Simulation summary

## Nb$_2$Be$_{17}$ (space group R$\bar{3}$m), r²SCAN geometry
r2SCAN + Boltzmann transport with a constant mean free path results
remark: this method missed its lab check
ordinary R$_H$ at 295 K (H ∥ a, low-field limit, negative if electron-like): 4.11 ×10⁻¹⁰ m³/C
low-field ordinary Hall coefficient R$_H$ at 295 K for B ∥ c: 0.694 ×10⁻¹⁰ m³/C
directional mean of the ordinary Hall coefficient for ω$_{cτ}$ ≪ 1 at 295 K (R$_H$ < 0 for electrons): 2.97 ×10⁻¹⁰ m³/C

## La$_5$Ru$_3$Al$_2$ (space group I2$_1$3), r²SCAN geometry
HSE06 + Boltzmann transport with a constant relaxation time results
remark: the same calculation in r2SCAN missed its lab check on Hall coefficients for a constant mean free path
ordinary R$_H$ at 295 K (low-field limit, negative if electron-like): 3.47 ×10⁻¹⁰ m³/C